Simulation summary

| Formula | Space group | System | Method | Energy relative to the unstrained cell [meV/atom] | Mean in-plane stress, positive in tension [GPa] |
|---|---|---|---|---|---|
| TaNbV | Imma | -1.5% biaxial strain in the (001) plane | GGA-PBE | 6.661 | -4.116 |